DFT results

1. intermetallic CoPt₄ (I4/m, No. 87), (110) face, 4.3 Å thick film: PBEsol+SOC density of states within about 0.2 eV of the Fermi energy 1.748 states/eV per atom, maximum site-projected spin moment 1.949 μB, maximum absolute local orbital moment 0.096 μB
2. Sr2As5P (Cm): DFT-HSE06 (remark: doubtful: it includes the strain energy of another functional's geometry) excess enthalpy over a mechanical mixture of C2/m SrP₃ and C2/m SrAs₃ 8.587 meV atom⁻¹
3. HfKLaO₆Zr (Cm, No. 8): DD-RSH-CAM theoretical bandgap energy 6.89 eV
4. CsCaMnCl6 (C2), I substituting for Cl (site 1 of 3), 1 in 18: DFT-r2SCAN substitutional energy 0.97 eV
5. ordered Sr₀.₅Ca₁.₅PtCuAl₄ (Cm, No. 8): r2SCAN+SOC theoretical bandgap energy 0.00 eV
6. Sr₂IrAuC (strontium iridium gold carbide) (P4/mmm, No. 123), potassium substituting for strontium, on 1 of 12 sublattice sites: DFT-r2SCAN substitutional energy 1.67 eV
7. Sr₅CaO₆ (strontium calcium oxide) (C2/m, No. 12): GW (G₀W₀@r2SCAN) theoretical max. energy gap near EF 4.811 eV, theoretical highest occupied to lowest unoccupied eigenvalue gap 4.811 eV
8. SrSc₂O₄ (strontium scandium oxide) (Fd3̄m, No. 227), cadmium substituting for scandium, on 1 of 8 sublattice sites: DFT-r2SCAN substitutional energy 8.13 eV